Calculated properties

r²SCAN predicts that PbTcO3 in Fd-3m has a vibrational free energy (50 K) of 56 meV/atom, a vibrational free energy (100 K) of 52 meV/atom, a vibrational free energy (200 K) of 39 meV/atom, a vibrational free energy (298 K) of 17 meV/atom, a vibrational free energy (600 K) of -89 meV/atom and a vibrational free energy (1000 K) of -285 meV/atom.

r²SCAN predicts that ZnIrTeO6 in P-31c has a vibrational free energy (50 K) of 69 meV/atom, a vibrational free energy (100 K) of 68 meV/atom, a vibrational free energy (200 K) of 59 meV/atom, a vibrational free energy (298 K) of 44 meV/atom, a vibrational free energy (600 K) of -40 meV/atom and a vibrational free energy (1000 K) of -205 meV/atom.

r²SCAN predicts that Ba3TmRu2O9 in P63/mmc has a vibrational free energy (50 K) of 55 meV/atom, a vibrational free energy (100 K) of 52 meV/atom, a vibrational free energy (200 K) of 39 meV/atom, a vibrational free energy (298 K) of 18 meV/atom, a vibrational free energy (600 K) of -86 meV/atom and a vibrational free energy (1000 K) of -281 meV/atom.

r²SCAN predicts that MgGaAlO4 in P4122 has a vibrational free energy (50 K) of 81 meV/atom, a vibrational free energy (100 K) of 80 meV/atom, a vibrational free energy (200 K) of 76 meV/atom, a vibrational free energy (298 K) of 65 meV/atom, a vibrational free energy (600 K) of 0.0 meV/atom and a vibrational free energy (1000 K) of -141 meV/atom.

r²SCAN gives Zn3Al2S6 in R3 a vibrational free energy (50 K) of 45 meV/atom, a vibrational free energy (100 K) of 43 meV/atom, a vibrational free energy (200 K) of 29 meV/atom, a vibrational free energy (298 K) of 5 meV/atom, a vibrational free energy (600 K) of -106 meV/atom and a vibrational free energy (1000 K) of -312 meV/atom.

r²SCAN+U gives Y2MgVO6 in P21/c a vibrational free energy (50 K) of 67 meV/atom, a vibrational free energy (100 K) of 66 meV/atom, a vibrational free energy (200 K) of 59 meV/atom, a vibrational free energy (298 K) of 44 meV/atom, a vibrational free energy (600 K) of -37 meV/atom and a vibrational free energy (1000 K) of -200 meV/atom.

r²SCAN predicts that Ba10(PO4)6S in P-3 has a vibrational free energy (50 K) of 72 meV/atom, a vibrational free energy (100 K) of 69 meV/atom, a vibrational free energy (200 K) of 56 meV/atom, a vibrational free energy (298 K) of 34 meV/atom, a vibrational free energy (600 K) of -66 meV/atom and a vibrational free energy (1000 K) of -252 meV/atom.

r²SCAN gives PrMgNi4 in F-43m a vibrational free energy (50 K) of 31 meV/atom, a vibrational free energy (100 K) of 28 meV/atom, a vibrational free energy (200 K) of 11 meV/atom, a vibrational free energy (298 K) of -17 meV/atom, a vibrational free energy (600 K) of -147 meV/atom and a vibrational free energy (1000 K) of -378 meV/atom.